Computed values

Crystal; Symmetry; System; Functional; Remark; Result
Zr2Al2O7 (amorphous); -; reaction Al-O + NH3 → Al-NH2 + H-O of one molecule with one Al-O bond, for the bond with the lowest-energy transition state found; rev-vdW-DF2 on r2SCAN+rVV10 geometries; "barely checked against measurements; a learned potential made the glass; probably about 0.2 eV too low, to judge by coupled cluster on molecules; the search is unsure in glasses with a metal; the attacked bond doesn't fully break"; activation barrier (from the molecule's lowest state beside the bond) 1.28 eV
wurtzite AlN co-doped with Li (2.08% of cation sites) and Si (4.17% of cation sites); -; fully relaxed, single Al45Si2LiN48 SQS; DFT (LDA); -; "static permittivity perpendicular to c (at fixed strain) 8.16; static permittivity along c (at fixed strain) 9.71"
low quartz (SiO2); -; As(Si)-S(O) associate, charge +1, atom: O with 1 Si at 1.68 Å and 1 As at 1.69 Å, 1.7 Å from the defect; r2SCAN ΔSCF; such values missed their lab check; "core-level O 1s binding-energy shift (relative to the perfect crystal) 1.70 eV; initial-state part of the O 1s shift (relative to the perfect crystal) 2.36 eV; final-state (screening) part of the O 1s shift (relative to the perfect crystal) -0.66 eV"
Cu; Fm-3m, no. 225; silicon impurity atom on the (111) facet, unreconstructed vicinal (332) surface, close-packed B-type steps (triangular microfacet), terrace width 11.7 Å, one Si per 7.6 Å of step length, relative to Si substituting for a surface Cu atom at the terrace center; DFT (PBEsol); "not checked against measurements; sensitive to the k-mesh"; "site energy (in place of a step-edge Cu atom) -0.04 eV; site energy (in place of a top-layer Cu atom at the step's foot) 0.23 eV; site energy (attached to the step as an adatom, with the extra Cu atom at the bulk's energy) 0.48 eV; site energy (as an adatom on the terrace, with the extra Cu atom at the bulk's energy) 1.43 eV"
SiCl3N(CH3)2_ad → SiCl2N(CH3)2_ad + Cl_ad on IrSi (011) (Si-terminated, axes b < a < c); -; -; RPBE//rev-vdW-DF2; the reactant is unbound in this method, so this means little; activation barrier from the adsorbed reactant 0.51 eV
NiSi; Pnma; MnP-type structure, axes b < a < c, in tension along [011], other stresses relaxed; DFT (r2SCAN); "this method missed its lab check; the structure may change to another form before the highest stress; the functionals may not fail in the same way; not well converged with the k-mesh, so an early peak may not be real"; ratio of the ideal strength to the Young's modulus 0.069
low-density amorphous structure of InGaZnO4 at 5.53 grams per cubic centimetre; -; "In atom (neighbours O at 2.04, 2.06, 2.13, 2.20 and 2.23 Å; nearest metal Ga at 2.86 Å; 3.81 Å from the defect) at an O vacancy (charge +1; the missing O was bonded to 2 In and 2 Ga; nearest metals Ga at 1.9 Å, In at 2.1 Å, Ga at 2.5 Å, In at 2.6 Å and Ga at 3.4 Å)"; DFT (r2SCAN); "not checked against measurements; a learned potential made the glass; this method's Ga and In couplings were 30 to 70% too small in two measured radicals; the isotropic part lacks core polarization; this form is never the stable one in HSE06"; "isotropic ¹¹⁵In hyperfine coupling 54.4 MHz; principal ¹¹⁵In hyperfine value (smallest in size) 53.5 MHz; principal ¹¹⁵In hyperfine value (middle in size) 53.8 MHz; principal ¹¹⁵In hyperfine value (largest in size) 55.9 MHz"
metal-ferroelectric-metal stack of (001)-oriented P4mm BaTiO3 and V(001) electrodes at zero bias; -; 17-cation-layer film, TiO2 termination, bcc-V strained to the film lattice, abrupt monodomain model; PBEsol on r2SCAN+rVV10 geometries; "the same calculation in r2SCAN+rVV10 missed its lab check; the electrode is strained by up to 5.9%; carriers spilled into the film in r2SCAN+rVV10, so barriers and fields reflect a pinned band edge, not the interface; includes any change in the interface's bonding"; change in the electron barrier on polarization switching (pointing away from the electrode minus toward it) 0.21 eV
the reaction Cu(CH3CH(CH2)CH3)* → Cu(CH3C(CH2)CH3)* + H* on Al-terminated θ-CuAl2(001); -; -; harmonic transition-state theory on rev-vdW-DF2; "this method missed its lab check on barriers; the barrier may be too low, as DFT didn't follow the whole path"; "log10 of the forward rate constant in s⁻¹ (200 °C) 6.6; log10 of the forward rate constant in s⁻¹ (300 °C) 7.7; log10 of the forward rate constant in s⁻¹ (400 °C) 8.5; log10 of the backward rate constant in s⁻¹ (300 °C, per site at unit coverages) 7.8"
SrIn4; I4/mmm; r2SCAN structure; r2SCAN + Boltzmann transport with a constant mean free path; "this method missed its lab check; the bands' parts of the mean Hall coefficient nearly cancel, so unequal scattering could change even its sign; so anisotropic that a polycrystal's value can lie far from the mean"; "ordinary weak-field Hall coefficient at 295 K (negative if electron-like) (field along a) 6.20 ×10⁻¹⁰ m³/C; ordinary weak-field Hall coefficient at 295 K (negative if electron-like) (field along c) 14.0 ×10⁻¹⁰ m³/C; ordinary weak-field Hall coefficient at 295 K (negative if electron-like) (averaged over directions) 8.79 ×10⁻¹⁰ m³/C"
anatase TiO2:Sc,Ta (4 Sc and 4 Ta at Ti sites, 8-formula-unit cell); -; most stable of the configurations tested, unstressed P2/c structure; r2SCAN+rVV10; not checked against measurements; "shortest lattice constant 3.925 Å; middle lattice constant 3.925 Å; longest lattice constant 10.184 Å; volume per formula unit 39.21 Å³; largest displacement from an ideal site 0.09 Å"
bare Mo(110); -; "trimethylindium adsorbed on a full inhibitor layer of butanethiol (bound by BuSH → C4H9S* + ½ H2; 5.9 per nm²), less one molecule per cell,, 1.54 nm² cell"; r2SCAN+rVV10; not checked against measurements; molecular adsorption energy (negative if bound) -0.40 eV